* tetragonal LaTiAlGe$_{2}$ (I$\bar{4}$m2), (100) facet, 4.1 Å thick: DFT-LDA (remark: doubtful: it includes the strain energy of another functional's geometry) surface energy σ 1.50 J/m^2
* Sc3Ru2Cu (P4/mmm): DFT (PBEsol) (remark: without LO-TO splitting) maximum zone-center phonon frequency (no LO-TO splitting) 308 cm⁻¹